| Crystal | Symmetry | Functional | L* | CIE a* | b* value | CIE 1976 a,b chroma |
|---|---|---|---|---|---|---|
| CGeMn3 | I4/mcm, #140 | r²SCAN | 77 | 1 | 7 | 7 |
| AsBa2InPt6 | R-3m, #166 | r²SCAN | 75 | 1 | -3 | 3 |
| Ag5NbPd6 | Cmmm, #65 | r²SCAN | 85 | -3 | 2 | 3 |
| Cu2ErGe2 | I4/mmm, #139 | r²SCAN | 75 | 4 | 0.00 | 4 |
| AlBiSe2 | R-3m, #166 | r²SCAN+rVV10 | 68 | -14 | -2 | 14 |
| Ga3Ru4Sc | Pmmm, #47 | r²SCAN | 68 | 0.00 | -6 | 6 |
| PdRh3Sn2 | Pmc2_1, #26 | r²SCAN | 79 | 1 | 4 | 4 |
| CeNa5O4 | C2/m, #12 | r²SCAN+U | 44 | -6 | 19 | 20 |
| Al10Nb | Fd-3m, #227 | r²SCAN | 84 | 0.00 | 0.00 | 1 |
| La2Ru5B4 | Fmmm | r²SCAN | 72 | 1 | -2 | 2 |
| BaInPd2Si | P4/nmm, #129 | r²SCAN | 83 | -8 | 21 | 23 |
| MgPd14Al | P4/mmm | r²SCAN | 85 | 1 | 4 | 4 |
| NiCu12Au3 | P4/mmm | r²SCAN | 85 | 0.00 | 8 | 8 |
| Ni6YZn6 | Immm, #71 | r²SCAN | 83 | 2 | 8 | 8 |
| Co2P2Y | P4/nmm, #129 | r²SCAN | 74 | -3 | 3 | 4 |
| CuInPt6 | P4/mmm, #123 | r²SCAN | 84 | 1 | 3 | 3 |